Si2NCl5 in P2_1/c by r2SCAN+rVV10 -> average Bader charge of Si 3.09 e, average Bader charge of N -2.36 e, average Bader charge of Cl -0.76 e
Cu3PO4 in P-3m1 by r2SCAN meta-GGA -> average Bader charge of Cu 0.70 e, average Bader charge of P 3.86 e, average Bader charge of O -1.49 e
AuSrGe3 in I4mm by r2SCAN meta-GGA -> average Bader charge of Sr 1.45 e, average Bader charge of Au -0.96 e, average Bader charge of Ge -0.16 e
BiHgCs2H in P2_1/m by r2SCAN+rVV10 -> average Bader charge of Cs 0.72 e, average Bader charge of Hg -0.24 e, average Bader charge of Bi -0.76 e, average Bader charge of H -0.44 e
Cu3Ba2NaO6 in Fmmm by r2SCAN meta-GGA -> average Bader charge of Na 0.86 e, average Bader charge of Ba 1.60 e, average Bader charge of Cu 1.01 e, average Bader charge of O -1.18 e
A15 W by r2SCAN meta-GGA -> average Bader charge of W 0.00 e
Rb4CaU3S12 in Im-3m by r2SCAN+rVV10 -> average Bader charge of Rb 0.85 e, average Bader charge of Ca 1.51 e, average Bader charge of U 2.17 e, average Bader charge of S -0.95 e
MnSr2Si2O7 in P-42_1m by r2SCAN+U -> average Bader charge of Sr 1.67 e, average Bader charge of Mn 1.51 e, average Bader charge of Si 3.30 e, average Bader charge of O -1.64 e
La10Os2I15 in P-1 by r2SCAN+rVV10 -> average Bader charge of La 1.54 e, average Bader charge of Os -2.46 e, average Bader charge of I -0.70 e
Mg2Pt3Ge in P63/mmc by r2SCAN meta-GGA -> average Bader charge of Mg 1.63 e, average Bader charge of Pt -1.24 e, average Bader charge of Ge 0.44 e
Sn2IrCa2 in C2/m by r2SCAN meta-GGA -> average Bader charge of Ca 1.39 e, average Bader charge of Ir -1.66 e, average Bader charge of Sn -0.56 e
Li2RuBr6 in P-31m by r2SCAN+rVV10 -> average Bader charge of Li 0.90 e, average Bader charge of Ru 1.11 e, average Bader charge of Br -0.49 e